First-principles data

Q: What does transition-state theory on r2SCAN+rVV10 give for bis(ethylbenzene)molybdenum adsorbed on amorphous HfO2 with no terminating surface groups (1.19 nm² cell, gas at 10 Pa) (remark: crowded by its periodic images; one patch of a glass that a learned potential made)?
A: The log10 of the equilibrium fractional coverage by the intact molecule, ignoring reactions (250 °C) is -0.4.